Computed values

Ge1 Si1 (I-4m2), (100) face, H-terminated 5.9 Å slab by PW91 => conduction band minimum below the vacuum level 3.22 eV
tin dioxide (P4_2/nmc), (100) face, d_slab = 10.8 Å by RPBE => conduction band minimum below the vacuum level 6.14 eV; vs lab value: SnO2 (P42/mnm): electron affinity = 4.8 eV